Simulation summary

We ran DFT-PBEsol on ringwoodite (Mg2SiO4) and found that its formation enthalpy is -2.88 eV atom⁻¹. In the lab, it shows a formation enthalpy of -2133 kJ/mol, or -3.1584 eV/atom (γ, 298 K).
When LaScSe3 [#62] is calculated with DFT-PBEsol, the formation enthalpy is -1.90 eV atom⁻¹.
When Cd2In3GaO8 [#166] is calculated with optB88-vdW (remark: doubtful: it includes the strain energy of another functional's geometry), the formation enthalpy is -1.66 eV atom⁻¹.
We ran DFT-HSE06 on NbIr [#65] and found that its formation enthalpy is -0.62 eV atom⁻¹.